| Formula | Symmetry | Case | Theory | Remark | Result |
|---|---|---|---|---|---|
| (11-20) YLaS2 surface | R-3m | 5.9 Å film | HSE06 hybrid DFT | doubtful: it includes the strain energy of another functional's geometry | surface energy per unit area 1.03 J m⁻² |
| Bi2SbGaTe6 | - | sheet | HSEsol | - | ionisation energy 5.41 eV |
| CuAgAuY3Mg3 | P3 | neutral B_i, 27-atom cell, from the pure elements | r2SCAN+D3(BJ) | - | formation energy 0.85 eV |
| Ti3HfC2N2 | P4/mmm | neutral V_N (next to 2 Hf and 4 Ti), 32-atom cell, from the pure elements | r2SCAN meta-GGA | - | formation energy 3.55 eV |
| CdPbSeTe | R3m | As_Te, 1 in 7 | r2SCAN meta-GGA | - | ΔE_sub 1.78 eV |
| CrSeBr | P3m1 | - | DFT-LDA | - | volume 21.2 A^3/atom |
| (110) CuScSrSeTe2 surface | Cmcm | 11.9 Å film | optB86b-vdW | - | ionisation energy 4.78 eV |
| Al2Ni6Y3 | Im-3m | Zn_Al, 1 in 8 | r2SCAN+SOC | - | DOS within ~0.4 eV of E_F 0.589 states/eV per atom |
| Cr4MgS8 | R-3m | Ti_Cr (site 2 of 2), 1 in 8 | HISS | - | DOS within ~0.4 eV of E_F 0.152 states/eV per atom; degree of spin polarisation around E_F 70.59 %; total spin moment m_s of the cell 18 μB; maximum local spin moment 3.035 μB |
| ZnMgSiO4 | Cm | neutral V_Si (site 2 of 2), 28-atom cell, from the pure elements | r2SCAN meta-GGA | - | formation energy 12.40 eV |
| Ta2Te2Se | C2/m | nanosheet, 1 layer | r2SCAN+D3(BJ) | - | cleavage energy 0.49 J m⁻² |
| (110) Ga2Ta3Zr surface | Fmm2 | 6.7 Å film | DFT (PBEsol) | - | DOS within ~0.2 eV of E_F 0.929 states/eV per atom |